First-principles data

According to r2SCAN meta-GGA, near-interfacial V_O defect with one H atom added, a-SiO₂ on a-InGaZnO₄ (0.7 Å into the amorphous InGaZnO4 from interface 2) (remark: one site in one model; a lower structure may be missing; the passivant doesn't stay bonded at the defect; binding against interstitial H probably comes from the glass's unlike sites, not an attraction; includes a wider rearrangement of the stack; its depth differs with its charge; not checked against measurements) has a binding energy (positive if bound) relative to interstitial H 4.1 Å into the amorphous SiO2 (Fermi level at mid-gap of amorphous InGaZnO4) of 0.83 eV.